DFT results

Calculations on the (0001) surface of Ba4SnIr2O12 in R-3m with r2SCAN meta-GGA yield a surface energy of 0.5 J m-2.
Calculations on ScTiTa$_2$B$_8$ (102) in Pmmm with r2SCAN meta-GGA yield a surface energy of 2.8 J m-2.